crystal  system  method  remark  result
reaction TiNI* + H* → TiN* + HI* on N/Ti-terminated TiN(100)  -  harmonic transition-state theory on r²SCAN+rVV10//rev-vdW-DF2  the same calculation in rev-vdW-DF2 missed its lab check on barriers; no saddle, and the path may rise further  log10 of the site-normalized forward rate constant in s⁻¹ at unit coverages, 200 °C -15.6; log10 of the site-normalized forward rate constant in s⁻¹ at unit coverages, 300 °C -10.4; log10 of the site-normalized forward rate constant in s⁻¹ at unit coverages, 400 °C -6.7; log10 of the reverse rate constant in s⁻¹ at 300 °C, per site at unit coverages 13.1
the reaction chain-C6* → CCCCC* + C* on Ir(111)  chain-C6: a chain of bare carbon atoms  harmonic transition-state theory on RPBE//rev-vdW-DF2  -  log10 kf(200 °C) in s⁻¹ -2.7; log10 kf(300 °C) in s⁻¹ 0.1; log10 kf(400 °C) in s⁻¹ 2.0; log10 of the reverse rate constant in s⁻¹ at 300 °C, per site at unit coverages 0.7
the reaction Mo(NH3)Cl2* → Mo(HCl)(NH2)Cl* on Mo/N-terminated β-Mo2N(001)  -  harmonic transition-state theory on rev-vdW-DF2  this method missed its lab check on barriers  log10 kf(200 °C) in s⁻¹ -3.1; log10 kf(300 °C) in s⁻¹ -0.3; log10 kf(400 °C) in s⁻¹ 1.6; log10 kb(300 °C) in s⁻¹, backward reaction 10.2
conversion of the ring species cyclo[C(CH2CH3)CH2CH2CH2CH2CH2]* to cyclo[C(CH2CH3)CH2CH2CH2CH2CH]* with release of H* onto Ru(10-11)  -  harmonic transition-state theory on RPBE//rev-vdW-DF2  -  log10 kf(200 °C) in s⁻¹ 11.6; log10 kf(300 °C) in s⁻¹ 12.0; log10 kf(400 °C) in s⁻¹ 12.2; log10 of the reverse rate constant in s⁻¹ at 300 °C, per site at unit coverages 7.0
the reaction CF3C(O)CC(CF3)O* → CC(CF3)O* + CF3CO* on Rh(111)  -  harmonic transition-state theory on RPBE//rev-vdW-DF2  -  log10 kf(200 °C) in s⁻¹ 4.2; log10 kf(300 °C) in s⁻¹ 5.6; log10 kf(400 °C) in s⁻¹ 6.7; log10 of the reverse rate constant in s⁻¹ at 300 °C, per site at unit coverages 3.7
cyclo[C(CH2CH3)(O)CHCHCHCHCH](ads) + O(ads) → cyclo[C(CH2CH3)(O)CCHCHCHCH](ads) + OH(ads) on Mo(321)  -  harmonic transition-state theory on r²SCAN+rVV10//rev-vdW-DF2  the same calculation in rev-vdW-DF2 missed its lab check on barriers  log10 of the site-normalized forward rate constant in s⁻¹ at unit coverages, 200 °C -3.3; log10 of the site-normalized forward rate constant in s⁻¹ at unit coverages, 300 °C -0.5; log10 of the site-normalized forward rate constant in s⁻¹ at unit coverages, 400 °C 1.5; log10 of the reverse rate constant in s⁻¹ at 300 °C, per site at unit coverages 3.6
CH3NCH* dissociation to CH3N* + CH* on Al3Ti(110)-Al  -  harmonic transition-state theory on RPBE//rev-vdW-DF2  -  log10 kf(200 °C) in s⁻¹ 7.0; log10 kf(300 °C) in s⁻¹ 8.1; log10 kf(400 °C) in s⁻¹ 8.9; log10 of the reverse rate constant in s⁻¹ at 300 °C, per site at unit coverages -0.3
CH3_ad → CH2_ad + H_ad on PtSi (011) (Si-terminated, axes b < a < c)  -  harmonic transition-state theory on r²SCAN+rVV10//rev-vdW-DF2  the same calculation in rev-vdW-DF2 missed its lab check on barriers  log10 kf(200 °C) in s⁻¹ -7.8; log10 kf(300 °C) in s⁻¹ -4.3; log10 kf(400 °C) in s⁻¹ -1.8; log10 of the reverse rate constant in s⁻¹ at 300 °C, per site at unit coverages 2.9
CH3F* → CH3* + F* on the Si-terminated tetragonal WSi2(112) surface  -  harmonic transition-state theory on RPBE//rev-vdW-DF2  -  log10 kf(200 °C) in s⁻¹ 6.2; log10 kf(300 °C) in s⁻¹ 7.2; log10 kf(400 °C) in s⁻¹ 7.9; log10 of the reverse rate constant in s⁻¹ at 300 °C, per site at unit coverages -17.8; log10 of the reactive uptake coefficient per gas-surface collision at T = 300 °C -7.5
Al(CH3CH(CH2)CH3)Cl* → Al(CH3CH(CH2)CH3)* + Cl* on the Al/Co-terminated CoAl(110) surface  -  harmonic transition-state theory on RPBE//rev-vdW-DF2  -  log10 kf(200 °C) in s⁻¹ 10.4; log10 kf(300 °C) in s⁻¹ 10.7; log10 kf(400 °C) in s⁻¹ 11.0; log10 of the reverse rate constant in s⁻¹ at 300 °C, per site at unit coverages 8.9
Cp(ads) → cyclo[CCHCHCHCH](ads) + H(ads) on Al3Sc(111) (Al/Sc termination)  -  harmonic transition-state theory on optB88-vdW//rev-vdW-DF2  the same calculation in rev-vdW-DF2 missed its lab check on barriers  log10 kf(200 °C) in s⁻¹ -3.2; log10 kf(300 °C) in s⁻¹ -0.4; log10 kf(400 °C) in s⁻¹ 1.6; log10 of the reverse rate constant in s⁻¹ at 300 °C, per site at unit coverages 0.0
*CHCHC → *CHC + *CH on the Si-terminated (112) facet of tetragonal-phase MoSi2  -  harmonic transition-state theory on optB88-vdW//rev-vdW-DF2  the same calculation in rev-vdW-DF2 missed its lab check on barriers; a much lower path may exist  log10 kf(200 °C) in s⁻¹ -11.9; log10 kf(300 °C) in s⁻¹ -7.5; log10 kf(400 °C) in s⁻¹ -4.4
the reaction Ir(C2H4)2(Cp)* → Ir(C2H4)(Cp)* + C2H4* on Al/Ir-terminated IrAl(110)  -  harmonic transition-state theory on RPBE//rev-vdW-DF2  only an estimate, as no saddle converged; the reactant is unbound in this method, so this means little  log10 kf(200 °C) in s⁻¹ -6.5; log10 kf(300 °C) in s⁻¹ -2.9; log10 kf(400 °C) in s⁻¹ -0.3
*AlI2 → *AlI + *I over Cu(111)  -  harmonic transition-state theory on rev-vdW-DF2  this method missed its lab check on barriers; the saddle has no imaginary mode on a rigid slab  log10 kf(200 °C) in s⁻¹ 12.5; log10 kf(300 °C) in s⁻¹ 12.5; log10 kf(400 °C) in s⁻¹ 12.5; log10 of the reverse rate constant in s⁻¹ at 300 °C, per site at unit coverages 11.6
the reaction SiH3* → SiH2* + H* on Si-terminated MnP-type RhSi(011) (axes b < a < c)  -  harmonic transition-state theory on RPBE//rev-vdW-DF2  -  log10 kf(200 °C) in s⁻¹ 11.0; log10 kf(300 °C) in s⁻¹ 11.4; log10 kf(400 °C) in s⁻¹ 11.6; log10 of the reverse rate constant in s⁻¹ at 300 °C, per site at unit coverages 10.3
reaction TiF* + H* → Ti* + HF* on Si-terminated C54-TiSi2(111)  -  harmonic transition-state theory on r²SCAN+rVV10//rev-vdW-DF2  the same calculation in rev-vdW-DF2 missed its lab check on barriers; the saddle is only one stage's, and another may be higher; DFT didn't follow the whole path; the saddle is mainly another motion than the bond's breaking  log10 of the site-normalized forward rate constant in s⁻¹ at unit coverages, 200 °C -10.0; log10 of the site-normalized forward rate constant in s⁻¹ at unit coverages, 300 °C -5.6; log10 of the site-normalized forward rate constant in s⁻¹ at unit coverages, 400 °C -2.5; log10 of the reverse rate constant in s⁻¹ at 300 °C, per site at unit coverages 13.1
CH3CH(CH3)NCHCH3(ads) → CH3CH(CH3)NCCH3(ads) + H(ads) on NiSi(111) with mixed Ni/Si termination  -  harmonic transition-state theory on rev-vdW-DF2  this method missed its lab check on barriers  log10 kf(200 °C) in s⁻¹ 8.5; log10 kf(300 °C) in s⁻¹ 9.4; log10 kf(400 °C) in s⁻¹ 10.0; log10 of the reverse rate constant in s⁻¹ at 300 °C, per site at unit coverages 7.1; log10 of the reactive uptake coefficient per gas-surface collision at T = 300 °C 0.0
the reaction CHNH2* → NH2* + CH* on Si-terminated IrSi(011) (axes b < a < c)  -  harmonic transition-state theory on optB88-vdW//rev-vdW-DF2  the same calculation in rev-vdW-DF2 missed its lab check on barriers  log10 kf(200 °C) in s⁻¹ 9.4; log10 kf(300 °C) in s⁻¹ 10.1; log10 kf(400 °C) in s⁻¹ 10.6; log10 of the reverse rate constant in s⁻¹ at 300 °C, per site at unit coverages 8.0
elementary step RuH(PF3)4* → RuH(PF3)3* + PF3* on the Ru/Si-terminated (110) surface of RuSi in the CsCl structure type  -  harmonic transition-state theory on r²SCAN+rVV10//rev-vdW-DF2  the same calculation in rev-vdW-DF2 missed its lab check on barriers; no saddle was found on the path  log10 kf(200 °C) in s⁻¹ 10.9; log10 kf(300 °C) in s⁻¹ 11.4; log10 kf(400 °C) in s⁻¹ 11.8; log10 of the reverse rate constant in s⁻¹ at 300 °C, per site at unit coverages -10.8
*NH2N → *NHN + *H over W(110)  -  harmonic transition-state theory on RPBE//rev-vdW-DF2  -  log10 kf(200 °C) in s⁻¹ 3.2; log10 kf(300 °C) in s⁻¹ 5.0; log10 kf(400 °C) in s⁻¹ 6.3; log10 of the reverse rate constant in s⁻¹ at 300 °C, per site at unit coverages -1.4
reaction cyclo[CH(SiCl)CHCHCHCH]* → (Cp)* + SiCl* on Si-terminated ZrSi2(021) (axes c < a < b)  -  harmonic transition-state theory on RPBE//rev-vdW-DF2  -  log10 kf(200 °C) in s⁻¹ 11.2; log10 kf(300 °C) in s⁻¹ 11.7; log10 kf(400 °C) in s⁻¹ 12.1; log10 of the reverse rate constant in s⁻¹ at 300 °C, per site at unit coverages 4.4
the reaction SiCl3OCH(CH2N(CH3)2)(CH3)* → SiCl2OCH(CH2N(CH3)2)(CH3)* + Cl* on Si-terminated NiSi2(111)  -  harmonic transition-state theory on RPBE//rev-vdW-DF2  the reactant is unbound in this method, so this means little  log10 kf(200 °C) in s⁻¹ 0.2; log10 kf(300 °C) in s⁻¹ 2.3; log10 kf(400 °C) in s⁻¹ 3.8
splitting of chemisorbed Ta(C2H5)I4 into adsorbed Ta(C2H4)I4 and a hydrogen adatom on Al-terminated Al3Ta(110)  -  harmonic transition-state theory on RPBE//rev-vdW-DF2  -  log10 kf(200 °C) in s⁻¹ -2.0; log10 kf(300 °C) in s⁻¹ 0.5; log10 kf(400 °C) in s⁻¹ 2.3
reaction Co(EtCp)* → Co(cyclo[C(CHCH3)CHCHCHCH])* + H* on Co(0001)  -  harmonic transition-state theory on r²SCAN+rVV10//rev-vdW-DF2  the same calculation in rev-vdW-DF2 missed its lab check on barriers; the barrier may be too low, as DFT didn't follow the whole path  log10 kf(200 °C) in s⁻¹ 4.0; log10 kf(300 °C) in s⁻¹ 5.5; log10 kf(400 °C) in s⁻¹ 6.5; log10 of the reverse rate constant in s⁻¹ at 300 °C, per site at unit coverages 5.1